Calculated properties

Formula	Space group	Theory	Remark	Result
KMn2As2	I4/mmm	DFT (PBEsol)	not the ground state; doubtful: it includes the strain energy of another functional's geometry	formation energy -0.30 eV per atom
SnCSi2O8	Pmmm	MACE-MPA-0 (machine-learned potential)	-	lowest optical phonon at the zone centre (negative if imaginary) -857.4 cm⁻¹
Nb6AlAs	Pm-3	optB88-vdW	doubtful: it includes the strain energy of another functional's geometry	formation energy -0.22 eV per atom
Rb2PdTe2	Immm	DFT-LDA	without LO-TO splitting	highest zone-center phonon frequency 209 cm⁻¹